Computed values

| Compound | System | Theory | Remark | Result |
|---|---|---|---|---|
| amorphous Ga-Zn-O with Ga:Zn = 1:1 | Ga atom (bonded to 4 O; 3.82 Å from the defect) at an O vacancy (charge 0; the missing O was bonded to 1 Ga and 3 Zn; nearest metals Zn at 1.6 Å, Zn at 1.6 Å, Zn at 1.9 Å, Ga at 2.2 Å and Ga at 3.2 Å) | HSE06 on r²SCAN geometries | such values missed their lab check; a learned potential made the glass | ⁷¹Ga QCC (C_Q) 15.1 MHz |
| a-InGaZnO (In:Ga:Zn = 3:1:1) | Ga atom (neighbours O at 1.87, 1.96, 2.03 and 2.04 Å; H at 1.58 Å; nearest metal Zn at 2.93 Å; 1.58 Å from the defect) at an O vacancy holding two H (charge +2; as one H on metal and a hydroxyl; the missing O was bonded to 1 In and 2 Ga; nearest metals Ga at 1.9 Å, Ga at 2.2 Å, In at 2.8 Å, In at 3.4 Å and In at 3.5 Å) | r2SCAN | such values missed their lab check; a learned potential made the glass | ⁷¹Ga QCC (C_Q) -29.2 MHz; quadrupole asymmetry parameter η 0.39 |
| amorphous Ga-Zn-O with Ga:Zn = 1:5 | Ga atom (bonded to 4 O at 1.83 to 1.87 Å), quenched sample no. 5, free of defects | r2SCAN | such values missed their lab check; a learned potential made the glass | ⁷¹Ga QCC (C_Q) -9.6 MHz; quadrupole asymmetry parameter η 0.86 |
| amorphous Ga-Zn-O with Ga:Zn = 2:1 | Ga atom (bonded to 4 O at 1.79 to 1.89 Å) (the lower in coupling of 2 such), quenched sample no. 3, free of defects | r2SCAN | such values missed their lab check; a learned potential made the glass; the sign means little, as η is near 1 | ⁷¹Ga QCC (C_Q) -21.3 MHz; quadrupole asymmetry parameter η 0.94 |
| amorphous Ga2O3 | Ga atom (bonded to 5 O; 2.48 Å from the defect) at interstitial H (charge -1; as a hydroxyl; nearest metals Ga at 2.5 Å, Ga at 2.5 Å, Ga at 2.7 Å, Ga at 2.9 Å and Ga at 3.1 Å) | LAK on r²SCAN geometries | such values missed their lab check; a learned potential made the glass; metals trap two of the electrons | ⁷¹Ga QCC (C_Q) -5.8 MHz |
| amorphous In-Ga-O with In:Ga = 1:2 | Ga atom (bonded to 5 O; to 4 O without the defect; 2.40 Å from the defect) at interstitial H (charge -1; as a hydroxyl; nearest metals Ga at 2.4 Å, Ga at 2.4 Å, Ga at 2.5 Å, In at 2.6 Å and Ga at 3.1 Å) | r2SCAN | such values missed their lab check; a learned potential made the glass; metals trap two of the electrons, and in HSE06 such forms are almost never as stable as charge +1; includes a lasting rearrangement of the glass | ⁷¹Ga QCC (C_Q) -23.0 MHz; quadrupole asymmetry parameter η 0.41 |
| amorphous In-Ga-Zn oxide (In:Ga:Zn = 1:4:1) | Ga atom (bonded to 4 O; 2.40 Å from the defect) at interstitial H (charge -1; as a hydroxyl; nearest metals Zn at 2.4 Å, Ga at 2.4 Å, Ga at 2.4 Å, Ga at 2.5 Å and Ga at 2.7 Å) | r2SCAN | such values missed their lab check; a learned potential made the glass; metals trap two of the electrons, and in HSE06 such forms are almost never as stable as charge +1; includes a lasting rearrangement of the glass | ⁷¹Ga QCC (C_Q) -25.1 MHz; quadrupole asymmetry parameter η 0.82 |
| a-InGaZnO (In:Ga:Zn = 2:3:1) | Ga atom (bonded to 5 O; 3.62 Å from the defect) (the higher in coupling of 2 such) at an O vacancy (charge 0; the missing O was bonded to 1 In and 2 Ga; nearest metals In at 1.3 Å, Ga at 1.8 Å, Ga at 2.4 Å, In at 3.3 Å and Zn at 3.5 Å) | r2SCAN | such values missed their lab check; a learned potential made the glass; the sign means little, as η is near 1 | ⁷¹Ga QCC (C_Q) -10.5 MHz; quadrupole asymmetry parameter η 0.90 |
| amorphous In-Ga oxide (In:Ga = 1:5) | Ga atom (bonded to 4 O; 3.48 Å from the defect) at interstitial H (charge -1; as H on metal; nearest metals Ga at 1.5 Å, In at 2.5 Å, Ga at 2.8 Å, Ga at 2.9 Å and Ga at 3.2 Å) | HSE06 on r²SCAN geometries | such values missed their lab check; a learned potential made the glass; usually not the lowest form at this charge | ⁷¹Ga QCC (C_Q) 12.1 MHz |
| amorphous In-Ga-O with In:Ga = 1:1 | Ga atom (bonded to 4 O; to 5 O without the defect; 2.41 Å from the defect) at an O vacancy (charge +2; the missing O was bonded to 3 In and 1 Ga; nearest metals In at 2.3 Å, Ga at 2.4 Å, In at 2.6 Å, In at 2.8 Å and In at 3.8 Å) | r2SCAN | such values missed their lab check; a learned potential made the glass | ⁷¹Ga QCC (C_Q) 24.0 MHz; quadrupole asymmetry parameter η 0.81 |
| amorphous InGaZnO4 of low density (4.75 g/cm³) | Ga atom (neighbours O at 1.84, 1.87 and 1.88 Å; H at 1.61 Å; nearest metal Zn at 3.18 Å; 1.61 Å from the defect) at an O vacancy holding two H (charge 0; as two H on metals; the missing O was bonded to 2 In, 1 Ga and 1 Zn; nearest metals In at 2.0 Å, Ga at 2.3 Å, Zn at 2.6 Å, In at 2.6 Å and Zn at 3.5 Å) | r2SCAN | such values missed their lab check; a learned potential made the glass; includes a lasting rearrangement of the glass | ⁷¹Ga QCC (C_Q) 11.2 MHz; quadrupole asymmetry parameter η 0.64 |
| a-InGaZnO (In:Ga:Zn = 2:1:2) | Ga atom (bonded to 4 O; 3.52 Å from the defect) at interstitial H (charge -1; as H on metal; nearest metals Ga at 1.7 Å, In at 1.8 Å, Zn at 3.0 Å, In at 3.0 Å and Zn at 3.1 Å) | LAK on r²SCAN geometries | such values missed their lab check; a learned potential made the glass; usually not the lowest form at this charge; includes a lasting rearrangement of the glass | ⁷¹Ga QCC (C_Q) -13.3 MHz |